Calculated properties

Formula & Case & Theory & Remark & Maxwellian electron-impact ionization rate coefficient at T$_{e}$ = 2 eV [m³/s] & Maxwellian electron-impact ionization rate coefficient at T$_{e}$ = 3 eV [m³/s] & Maxwellian electron-impact ionization rate coefficient at T$_{e}$ = 5 eV [m³/s] & Maxwellian electron-impact ionization rate coefficient at T$_{e}$ = 10 eV [m³/s] \\
\hline
gaseous Fe(acac)2 & name: bis(acetylacetonato)iron & binary-encounter-Bethe (BEB) theory on G0W0 levels//ωB97X-D3(BJ) & not checked against measurements & 1e-15 & 7.1e-15 & 4.4e-14 & 2.3e-13 \\
gaseous SiH3(CH2SiMe3) & name: (trimethylsilylmethyl)silane & binary-encounter-Bethe (BEB) theory on G0W0 levels//ωB97X-D3(BJ) & not checked against measurements & 4e-16 & 3.8e-15 & 2.7e-14 & 1.5e-13 \\
gaseous HfF2Cl & name: chlorodifluorohafnium & binary-encounter-Bethe (BEB) theory on G0W0 levels//ωB97X-D3(BJ) & not checked against measurements & 3.1e-16 & 2.1e-15 & 1.3e-14 & 6.5e-14 \\
gaseous Ti(SH)3 & name: tris(sulfanyl)titanium & binary-encounter-Bethe (BEB) theory on G0W0 levels//ωB97X-D3(BJ) & not checked against measurements & 6.5e-16 & 5e-15 & 2.9e-14 & 1.4e-13 \\
gaseous SiF(NHMe) & name: fluoro(methylamido)silicon & binary-encounter-Bethe (BEB) theory on G0W0 levels//ωB97X-D3(BJ) & not checked against measurements & 2.7e-16 & 2.1e-15 & 1.3e-14 & 6.5e-14 \\
gaseous iPrCpH & name: 1-isopropylcyclopentadiene & binary-encounter-Bethe (BEB) theory on G0W0 levels//ωB97X-D3(BJ) & not checked against measurements & 6.5e-16 & 4.7e-15 & 2.9e-14 & 1.5e-13 \\
gaseous Ru(C2H4) & name: (ethylene)ruthenium & binary-encounter-Bethe (BEB) theory on G0W0 levels//ωB97X-D3(BJ) & not checked against measurements & 1.8e-15 & 8.8e-15 & 3.8e-14 & 1.4e-13 \\
gaseous Ru(PF3)5 & name: pentakis(trifluorophosphine)ruthenium & binary-encounter-Bethe (BEB) theory on G0W0 levels//ωB97X-D3(BJ) & not checked against measurements & 4.5e-16 & 3.6e-15 & 2.6e-14 & 1.6e-13 \\